Computed values

[r2SCAN] Mg2RhAu4 (I4/mmm): reflectance (450 nm) = 58 %, reflectance (550 nm) = 52 %, reflectance (633 nm) = 60 %, reflectance (650 nm) = 61 %
[r²SCAN+rVV10] As2BiCa2 (P4/mbm, no. 127): reflectance (450 nm) = 52 %, reflectance (550 nm) = 46 %, reflectance (633 nm) = 46 %, reflectance (650 nm) = 45 %
[r2SCAN] Sc5MgP6 (C2/m): reflectance (450 nm) = 36 %, reflectance (550 nm) = 35 %, reflectance (633 nm) = 38 %, reflectance (650 nm) = 39 %
[r2SCAN] SrPdGa (P21/c): reflectance (450 nm) = 51 %, reflectance (550 nm) = 56 %, reflectance (633 nm) = 62 %, reflectance (650 nm) = 63 %
[r2SCAN] AuCaNiSi2 (I-4m2, no. 119): reflectance (450 nm) = 43 %, reflectance (550 nm) = 39 %, reflectance (633 nm) = 44 %, reflectance (650 nm) = 47 %
[r2SCAN] AgLaZr2 (P4mm, no. 99): reflectance (450 nm) = 56 %, reflectance (550 nm) = 64 %, reflectance (633 nm) = 62 %, reflectance (650 nm) = 63 %
[r2SCAN] Sc3Ni4Sn2Si2 (Immm): reflectance (450 nm) = 50 %, reflectance (550 nm) = 53 %, reflectance (633 nm) = 48 %, reflectance (650 nm) = 48 %
[r2SCAN] F12K4Mg3Na (Im-3m, no. 229): reflectance (450 nm) = 2 %, reflectance (550 nm) = 2 %, reflectance (633 nm) = 1 %, reflectance (650 nm) = 1 %